Formula & System & Method & Remark & Result \\
\hline
GaP (gallium phosphide) & vacancy–oxygen defect pair (V(Ga)–O(P)), charge -2 & r2SCAN meta-GGA & - & Bader charge of Ga (mean over 3 atoms 2.6 Å from the defect's centre) 1.03 e; Bader charge of P (one atom 2.9 Å from the defect's centre) -0.69 e; Bader charge of P (mean over 2 atoms 3.0 Å from the defect's centre) -0.69 e; Bader charge of Ga (mean over 6 atoms 4.0 Å from the defect's centre) 0.77 e; Bader charge of P (mean over 3 atoms 4.6 Å from the defect's centre) -0.81 e \\
GaAs (gallium arsenide) & sulfur–gallium defect pair (S(As)–Ga(As)), charge -1 & r2SCAN meta-GGA & - & Bader charge of Ga (one atom 1.4 Å from the defect's centre) 0.49 e; Bader charge of Ga (one atom 2.0 Å from the defect's centre) -0.04 e; Bader charge of Ga (mean over 2 atoms 3.1 Å from the defect's centre, the lower in value of 2 sorts there) 0.45 e; Bader charge of Ga (mean over 2 atoms 3.1 Å from the defect's centre, the higher in value of 2 sorts there) 0.75 e; Bader charge of As (mean over 2 atoms 3.4 Å from the defect's centre) -0.66 e; Bader charge of Ga (one atom 4.2 Å from the defect's centre, the lower in value of 2 sorts there) 0.44 e \\
β-Ga2O3 (010) surface without adsorbates & surface Ga atom (bonded to 3 O, and to Cl of the adsorbate; 0.1 Å above the adsorbate-free surface's top heavy atom; Ga-O 1.81 to 1.91 Å, Ga-adsorbate Cl 2.22 Å) beside reacted ZrCl4 (split into Cl3Zr (on Ga and O) and Cl (on Ga)), coverage 0.73 per nm² & r²SCAN on r²SCAN+rVV10 geometries & the surface is metastable, as it has a lower form; other products may be lower & Bader charge of Ga (ground state) 1.80 e; Bader charge of Ga (with the core hole, counting its charge) 2.14 e \\
GaN (gallium nitride) & beryllium–boron defect pair (Be(i)–B(Ga)), charge +2 & r2SCAN meta-GGA & - & Bader charge of Ga (one atom 3.2 Å from the defect's centre) 1.60 e; Bader charge of Ga (one atom 3.5 Å from the defect's centre) 1.63 e; Bader charge of Ga (mean over 2 atoms 3.6 Å from the defect's centre) 1.62 e; Bader charge of N (one atom 3.9 Å from the defect's centre) -1.61 e \\